Q: What does DFT (PBEsol) give for Sr3BaF8 (space group #166)?
A: The volume is 16.9 Å3/atom.